{"formula": "amorphous Fe77B14Ni9", "xc": "r2SCAN", "remark": "a learned potential made the glass; some cells are partly ordered; this method failed its lab check", "κ_lat at T = 300 K [W/(m·K)]": 0.93}
{"formula": "amorphous Mo-B-Ta-Co (17 at.% B, 17 at.% Ta and 11 at.% Co, balance Mo)", "xc": "r2SCAN", "remark": "a learned potential made the glass; this method failed its lab check", "κ_lat at T = 300 K [W/(m·K)]": 0.63}
{"formula": "amorphous Fe78B13Mo9", "xc": "r2SCAN", "remark": "a learned potential made the glass; this method failed its lab check", "κ_lat at T = 300 K [W/(m·K)]": 0.86}
{"formula": "amorphous Co-P-B-Fe (25 at.% P, 12 at.% B and 5 at.% Fe, balance Co)", "xc": "r2SCAN", "remark": "a learned potential made the glass; this method failed its lab check", "κ_lat at T = 300 K [W/(m·K)]": 0.80}
{"formula": "amorphous Co-Fe-Nb (30 at.% Fe and 11 at.% Nb, balance Co)", "xc": "r2SCAN", "remark": "a learned potential made the glass; this method failed its lab check", "κ_lat at T = 300 K [W/(m·K)]": 0.93}
{"formula": "amorphous Co-B-Fe (13 at.% B and 5 at.% Fe, balance Co)", "xc": "r2SCAN", "remark": "a learned potential made the glass; this method failed its lab check", "κ_lat at T = 300 K [W/(m·K)]": 0.99}
{"formula": "amorphous Fe-B-Si (21 at.% B and 8 at.% Si, balance Fe)", "xc": "r2SCAN", "remark": "a learned potential made the glass; this method failed its lab check", "κ_lat at T = 300 K [W/(m·K)]": 0.89}
{"formula": "amorphous Co-Fe-B (25 at.% Fe and 10 at.% B, balance Co)", "xc": "r2SCAN", "remark": "a learned potential made the glass; some cells are partly ordered; this method failed its lab check", "κ_lat at T = 300 K [W/(m·K)]": 0.98}
{"formula": "amorphous Co-B-Y-Fe (27 at.% B, 18 at.% Y and 10 at.% Fe, balance Co)", "xc": "r2SCAN", "remark": "a learned potential made the glass; this method failed its lab check", "κ_lat at T = 300 K [W/(m·K)]": 0.61}
{"formula": "amorphous Co-Ge-Sc (13 at.% Ge and 13 at.% Sc, balance Co)", "xc": "r2SCAN", "remark": "a learned potential made the glass; this method failed its lab check", "κ_lat at T = 300 K [W/(m·K)]": 0.83}
{"formula": "amorphous Co-B-Sc (35 at.% B and 6 at.% Sc, balance Co)", "xc": "r2SCAN", "remark": "a learned potential made the glass; this method failed its lab check", "κ_lat at T = 300 K [W/(m·K)]": 0.83}
{"formula": "amorphous Ti56Co44", "xc": "r2SCAN", "remark": "a learned potential made the glass; this method failed its lab check", "κ_lat at T = 300 K [W/(m·K)]": 0.90}
{"formula": "amorphous Ni4P", "xc": "r2SCAN", "remark": "a learned potential made the glass; this method failed its lab check", "κ_lat at T = 300 K [W/(m·K)]": 0.86}
{"formula": "amorphous Fe57B23Ta20", "xc": "r2SCAN", "remark": "a learned potential made the glass; this method failed its lab check", "κ_lat at T = 300 K [W/(m·K)]": 0.53}
{"formula": "amorphous Co69B18Zr13", "xc": "r2SCAN", "remark": "a learned potential made the glass; this method failed its lab check", "κ_lat at T = 300 K [W/(m·K)]": 0.81}
{"formula": "amorphous Co-B-P-Sc (30 at.% B, 9 at.% P and 6 at.% Sc, balance Co)", "xc": "r2SCAN", "remark": "a learned potential made the glass; this method failed its lab check", "κ_lat at T = 300 K [W/(m·K)]": 0.78}